compound & case & theory & remark & O 1s binding energy shift in the initial-state approximation, relative to the O mean in the pristine film [eV] & initial-state ΔBE(O 1s) vs. the same atom without the defect [eV] \\
\hline
InGaZnO$_4$ in the amorphous phase & O atom (bonded to 1 Ga and 2 Zn; to 1 In, 1 Ga and 2 Zn without the defect; 3.49 Å from the defect) at interstitial H (charge -1; as H on metal; nearest metals Zn at 1.7 Å, Ga at 1.7 Å, Ga at 3.1 Å, In at 3.4 Å and In at 3.4 Å) & DFT (r2SCAN) & not checked against measurements; a learned potential made the glass; usually not the lowest form at this charge; includes a lasting rearrangement of the glass; without the cell's charged background, about 0.2 eV higher per unit of positive charge; with the core hole its sign may differ & 0.37 & -0.14 \\